Crystal & Symmetry & Functional & Remark & Bulk modulus [GPa] \\
\hline
monoclinic Cd₆SeS₃Te₂ & C2 & DFT (PBEsol) & - & 52 \\
cubic BaTiF₆ (barium titanium fluoride) & Fm3̄m & DFT (PBEsol) & - & 45 \\
cubic intermetallic Ta₃Mo₅ & Im3̄m & DFT (r2SCAN) & - & 250 \\
tetragonal SrPtSi₃ (strontium platinum silicide) & I4mm & PET-OMAD-S (machine-learned potential) & - & 99 \\
Hf6W3PdAu2 & Cmmm & PET-MAD-S 1.6 (machine-learned potential) & - & 143 \\
orthorhombic ZrTiGe₂O₈ & Immm & DFT (PBEsol) & - & 220 \\
Sr2Au2CoO2S2 & I4/mmm & MACE-MPA-0 (machine-learned potential) & - & 72 \\
ZrPtGeSi & Pmn21 & DFT (PBEsol) & - & 103 \\
HfTiLi & P4/nmm & DFT (PBEsol) & - & 38 \\
GeSi4 & C2/m & DFT (PBEsol) & - & 89 \\
triclinic Cs₂KLa₃Te₅Se & P1 & PET-MAD-S 1.6 (machine-learned potential) & - & 27 \\
orthorhombic SnSi₃CGe₃ & Pmm2 & PET-MAD-S 1.6 (machine-learned potential) & - & 88 \\
orthorhombic TaMo₄N₅ (tantalum molybdenum nitride) & Amm2 & MACE-MPA-0 (machine-learned potential) & - & 407 \\
tetragonal ZrPtO₄ (zirconium platinum oxide) & I4₁md & HSEsol & - & 256 \\
trigonal InGaTe (indium gallium telluride) & P3m1 & hybrid DFT (HSE06) & - & 26 \\
monoclinic Ba₅SeS₃Te & Cm & PET-MAD-S 1.6 (machine-learned potential) & - & 40 \\
Mo2Co5NiAl4 & I4/mmm & EAM (force field) & doubtful: it relaxed to a cell whose proportions differ from the given one's by over 8% & 110 \\
Ta3Ru2In3 & P-62m & DFT (PBEsol) & - & 179 \\
monoclinic AgGaSeTe & Cc & MACE-MPA-0 (machine-learned potential) & - & 40 \\
monoclinic Ag₂Tl₂S₃Se & C2 & DFT (PBEsol) & - & 55 \\
trigonal RbCdSbF₆ & P312 & DFT (PBEsol) & - & 24 \\
cubic intermetallic SrAg₂Y & Fm3̄m & hybrid DFT (HSE06) & - & 44 \\
trigonal NaIrS₂ (sodium iridium sulfide) & P3̄m1 & HISS & - & 85 \\
triclinic AgMnInTe₃ (silver manganese indium telluride) & P1 & DFT (PBEsol) & - & 43 \\